Y₂O₂(O₂) (C2/m)
functional: r2SCAN
strongest infrared line: 302 cm-1
strongest infrared line's intensity: 1030 km/mol
total infrared intensity: 3648 km/mol
highest polar longitudinal frequency: 595 cm-1

InSnMoO₆ (P4₂nm)
functional: r²SCAN+U and HSE06
strongest infrared line: 385 cm-1
strongest infrared line's intensity: 3377 km/mol
total infrared intensity: 11411 km/mol
highest polar longitudinal frequency: 770 cm-1

In₇AlAs₈ (F4̄3m)
functional: r²SCAN+rVV10 and r²SCAN
strongest infrared line: 219 cm-1
strongest infrared line's intensity: 1312 km/mol
total infrared intensity: 3652 km/mol
highest polar longitudinal frequency: 327 cm-1

Ag2CdGeTe4 (I-4)
functional: r²SCAN+rVV10 and r²SCAN
strongest infrared line: 213 cm-1
strongest infrared line's intensity: 275 km/mol
total infrared intensity: 770 km/mol
highest polar longitudinal frequency: 221 cm-1

PaOBr3 (C2/m)
functional: r²SCAN+rVV10 and r²SCAN
strongest infrared line: 339 cm-1
strongest infrared line's intensity: 1683 km/mol
total infrared intensity: 2677 km/mol
highest polar longitudinal frequency: 538 cm-1

Sr₂SiTe₂S₂ (P2₁/m)
functional: r²SCAN+rVV10 and r²SCAN
strongest infrared line: 393 cm-1
strongest infrared line's intensity: 478 km/mol
total infrared intensity: 2038 km/mol
highest polar longitudinal frequency: 518 cm-1

BaCuF₅ (Immm)
functional: r2SCAN
strongest infrared line: 645 cm-1
strongest infrared line's intensity: 256 km/mol
total infrared intensity: 1155 km/mol
highest polar longitudinal frequency: 678 cm-1

FeV3O8 (Cm)
functional: r²SCAN+U and HSE06
strongest infrared line: 471 cm-1
strongest infrared line's intensity: 3571 km/mol
total infrared intensity: 16112 km/mol
highest polar longitudinal frequency: 1004 cm-1

Al₂VF₉ (P3̄m1)
functional: r²SCAN+U and HSE06
strongest infrared line: 623 cm-1
strongest infrared line's intensity: 2085 km/mol
total infrared intensity: 5032 km/mol
highest polar longitudinal frequency: 786 cm-1

CN (Pnnm)
functional: r2SCAN
strongest infrared line: 1289 cm-1
strongest infrared line's intensity: 398 km/mol
total infrared intensity: 1160 km/mol
highest polar longitudinal frequency: 1413 cm-1

SrMo(BO₃)₂ (R3̄)
functional: r²SCAN+U and HSE06
strongest infrared line: 1200 cm-1
strongest infrared line's intensity: 7380 km/mol
total infrared intensity: 11234 km/mol
highest polar longitudinal frequency: 1381 cm-1

In₂SnSe₅ (P1)
functional: r²SCAN+rVV10 and r²SCAN
strongest infrared line: 232 cm-1
strongest infrared line's intensity: 161 km/mol
total infrared intensity: 1312 km/mol
highest polar longitudinal frequency: 266 cm-1